MgHf3N4 (Pm-3m) by the Boltzmann equation for a metal (r2SCAN, scaled by Ziman's formula, with PBEsol's spin-orbit correction) => Ziman resistivity ρe-ph at T = 77 K (r²SCAN plus SOC correction, if any) 2.01 micro-ohm cm
Co7Al3 (P4/mmm), (001) surface by r²SCAN => surface energy σ 2.38 J m⁻²
Li5AsSe4Br2 (Amm2) by a fit to the RPA's screening (on r2SCAN's bands) => range-separation parameter of the model dielectric function 1.15 Å⁻¹
Hf4MoN4 (I4/m), (310) surface by r²SCAN => electron work function 2.73 eV
Cu2ZnMn3O8 (P4332) by r2SCAN+U => largest local moment 2.80 μB, saturation magnetisation μ_0M_s 0.73 T, ferromagnetic stabilization energy relative to the lowest competing magnetic order 12 meV per magnetic atom
CuMgInTe3 (C2221), temperature: 300 by r²SCAN => lattice thermal conductivity along the c axis at 300 K (BTE, r2SCAN) 7.38 W m⁻¹ K⁻¹
SrSn3Se4 (Pm), (001) surface by r²SCAN => surface energy σ 0.33 J m⁻²
Y2SiTe (R-3m) by Boltzmann equation in the hybrid HSE06 (remark: without scattering by electrons; metallic, and in good metals electrons carry most of the heat; the lattice part leaves out scattering by electrons, so may be too high) => max-to-min anisotropy ratio of the phonon thermal conductivity at 300 K from HSE06 BTE calculations 1.06, phonon thermal conductivity κph in the direction where it is lowest, from the Boltzmann equation with HSE06 at 300 K 12.24 W m⁻¹ K⁻¹, HSE06-BTE ⟨κl⟩ at 300 K 12.49 W m⁻¹ K⁻¹
CaFe4B4 (P42/n) by r2SCAN+rVV10 => net spin moment 0.00 μB/atom
Mg3ZnSe4 (Pmn21), temperature: 900, bands: hse06, doping: 19 by Boltzmann transport at a constant relaxation time (r2SCAN's bands fitted to HSE06's, with spin-orbit coupling) => thermopower at 900 K for 10¹⁹ cm⁻³ hole doping within the constant scattering time approximation 510 uV/K, hole conductivity effective mass at 900 K and a carrier concentration of 10¹⁹ cm⁻³ 1.53 mₑ, Nv*K* (p-type, 10¹⁹ cm⁻³, 900 K) 1.2, maximum p-type power factor at 900 K (τ = 10 fs) 29.6 μW/(cm K²), doping-optimized p-type power factor along the most favorable axis at 900 K for a 10 fs scattering time 38.4 μW/(cm K²), ratio of the maximum p-type power factor along the best axis to the worst-axis power factor at the same carrier concentration and 900 K 1.7
Zn3Al24O40 (Cm), (0 0 1) surface plane by r²SCAN => surface energy σ 0.94 J m⁻²
LaSnO (P4/nmm) by r2SCAN+rVV10 => net spin moment 0.00 μB/atom